First-principles data

DFT (PBEsol) gives CaAu4As2 (R-3m) a volume of 19.2 Å³ per atom.
PBEsol+D3 predicts that tetragonal CHN (at 2 GPa) (remark: doubtful) has a hole mass (harmonic mean over directions) of 2.424 m_e.
DFT (PBEsol) predicts that Ca4Hf3O10 (I4/mmm, No. 139) (on the lattice of Sr4Hf3O10) has a mean electron mass of 0.46 electron masses.
DFT (PBEsol) predicts that PbSnCdSe3 (I4mm, No. 107) (on the lattice of PbSnZnSe3) has a density of states within about 0.2 eV of the Fermi level of 0.086 states/eV per atom.
hybrid DFT (HSE06) gives Co2SbPO6 (Cmcm, No. 63) (remark: not the ground state) a largest spin moment on one atom of 2.739 μB.
DFT (PBEsol) predicts that Nb5Cr (Cmmm) (+2% biaxial strain in the (001) plane) has a volume of 16.8 Å³ per atom.
MGGAC predicts that SiF4 (C2/c, No. 15) (on the lattice of GeF4) has a mean electron mass of 0.64 electron masses.
PBEsol+DMFT gives FeCoAl4O8 (F-43m, No. 216) (on the lattice of CdCoAl4O8) a largest lasting moment of a d shell in the paramagnet of 3.857 μB and a largest instantaneous moment of a d shell of 3.875 μB.
DFT (PBEsol) gives ZrSn2 (P6422, No. 181) a volume of 22.0 Å³ per atom.
DFT (PBEsol) predicts that LaCo (P63/mmc, No. 194) (+1% biaxial strain in the (0001) plane, other dimensions held) (remark: doubtful) has a net moment of 0.27 μB per atom.
HSE12 gives PbSnZn2Te4 (P3m1, No. 156) a reflectance at 589 nm of 25.13 %, a refractive index at 589 nm of 2.979, an extinction coefficient at 589 nm of 0.289, a refractive index at 193 nm of 1.270 and an extinction coefficient at 193 nm of 2.193.
PET-OMat-S (machine-learned potential) predicts that Y3SiN (Pm-3m) has a longitudinal speed of sound in a polycrystal of 5.830 km/s, a transverse speed of sound in a polycrystal of 3.404 km/s and an elastic Debye temperature of 409.6 K.
SevenNet-0+D3(BJ) (machine-learned potential) gives C28H26Sn2 (P-1, No. 2) (remark: without LO-TO splitting) a top optical phonon of 3240 cm⁻¹.
DFT (r2SCAN) predicts that ordered Ba0.5Sr0.5Mg2.5Hg2.5 (Pmmm, No. 47) (on the lattice of BaSrMg5Ag5) has a mean distance to the nearest neighbour of 2.940 Å and a mean distance from the Hg site to its first shell of neighbours of 2.919 Å.
WC gives Sr2CrTaO6 (P4/mbm, No. 127) (spins alternating (100) planes) a largest spin moment on one atom of 2.433 μB.
GLLB-SC predicts that ordered Cs2AuAs0.5P0.5 (Amm2, No. 38) has a computed smallest direct gap of 2.273 eV.
hybrid DFT (HSE06) predicts that BaPb2Te3 (P-3m1, No. 164) has an elastic constant C33 of 58.46 GPa, an elastic constant C44 of 33.77 GPa, a Poisson's ratio (Hill average) of 0.257, a longitudinal speed of sound in a polycrystal of 3.105 km/s, a transverse speed of sound in a polycrystal of 1.774 km/s and an elastic Debye temperature of 175.4 K.
rMS-RPBEl predicts that a freestanding sheet of ordered GeSe0.5Te0.5 (remark: doubtful) has an ionization potential of 3.95 eV.
DFT (r2SCAN) gives Zr2IrCo3 (R-3m) a volume of 14.2 Å³ per atom.
rVV10 gives ZnGeTe (P3m1, No. 156) an energy of formation of 0.04 eV per atom.
hybrid DFT (HSE06) predicts that CdSiP2 (I-42d) (-0.75% biaxial strain in the (001) plane) has a mean electron mass of 0.33 electron masses.
hybrid DFT (HSE06) gives CaSe2 (C2/c) a computed band gap of 1.36 eV.
DFT (PBEsol) predicts that ordered In0.2Al0.8P0.8As0.2 (Imm2, No. 44) has a volume of 21.8 Å³ per atom.
hybrid DFT (HSE06) gives Cu2NiSn (R3m, No. 160) (at 5 GPa) a density of states within about 0.2 eV of the Fermi level of 0.310 states/eV per atom.